At the LAK ΔSCF on r2SCAN geometries level, a Zn atom (neighbours O at 1.96, 2.03, 2.04 and 2.07 Å; nearest metal Zn at 3.05 Å; 2.4 Å from the defect) at interstitial H (charge +1; as a hydroxyl; nearest metals Zn at 2.4 Å, Zn at 2.4 Å, Zn at 2.6 Å, Zn at 2.8 Å and Zn at 2.8 Å) in amorphous Ga-Zn oxide (Ga:Zn = 1:5) (remark: not checked against measurements; a learned potential made the glass; includes a lasting rearrangement of the glass; without the cell's charged background, about 0.2 eV higher per unit of positive charge) shows a Zn 2p core-level binding energy shift relative to the Zn average in the defect-free film of 0.69 eV.

At the r2SCAN ΔSCF level, a Zn atom (neighbours O at 1.93, 2.04 and 2.08 Å; H at 1.58 Å; nearest metal Ga at 2.92 Å; 1.58 Å from the defect) at an O vacancy holding one H (charge -1; as H on metal; the missing O was bonded to 2 Ga and 1 Zn; nearest metals Zn at 1.9 Å, Ga at 2.0 Å, Ga at 2.7 Å, Ga at 3.2 Å and In at 3.4 Å) in amorphous In-Ga-Zn oxide (In:Ga:Zn = 1:3:2) (remark: not checked against measurements; a learned potential made the glass; metals trap two of the electrons, and in HSE06 such forms are almost never as stable as charge +1; without the cell's charged background, about 0.2 eV higher per unit of positive charge) shows a Zn 2p core-level binding energy shift relative to the Zn average in the defect-free film of 0.07 eV.